r2SCAN gives orthorhombic Cs2 Se2 Te1 [Immm, #71] (remark: without LO-TO splitting) an ω_max(Γ) of 157 cm-1.